Calculated properties

Task: estimate the r²SCAN on HSE06 geometries result for Si on Ga's site next to a vacancy of Ga in InGaZnO4 [P2/m] (Ga and Zn ordered in rows, charge -1, spin 1/2, about C1 symmetry, nucleus: Zn with 4 O at 1.97 to 2.00 Å, 2.0 Å from the atom with the most spin) (remark: this charge is never the stable one).
Answer: ⁶⁷Zn quadrupolar coupling constant CQ 9.44 MHz and spin-up minus spin-down electron count in the atom's Voronoi cell 0.010 electrons

Task: estimate the r²SCAN on HSE06 geometries result for Sb at a substitutional site next to Zn at a substitutional site in Si (charge 0, spin 1/2, about Cs symmetry, nucleus: Zn with 3 Si at 2.32 to 2.40 Å and 1 Sb at 2.57 Å, part of the defect, 2.39 Å from the atom with the most spin) (remark: probably depends on the cell's size).
Answer: ⁶⁷Zn quadrupolar coupling constant CQ -25.1 MHz and spin-up minus spin-down electron count in the atom's Voronoi cell 0.101 electrons

Q: What does HSE06 give for Si on the Zn site next to a missing Zn atom in ZnO (charge +2, spin 1, about Cs symmetry, nucleus: Zn with 4 O at 1.93 to 2.01 Å, 2.01 Å from the atom with the most spin, mean of 2 alike)?
A: The ⁶⁷Zn quadrupolar coupling constant CQ is 17.5 MHz, the nuclear quadrupole coupling asymmetry η is 0.09, the spin-up minus spin-down electron count in the atom's Voronoi cell is 0.007 electrons, the integrated s spin density inside the atomic PAW sphere is -0.004 electrons, the local p-channel spin population (PAW-sphere projection) is -0.006 electrons and the d-projected spin magnetization within the atom's PAW sphere is 0.018 electrons.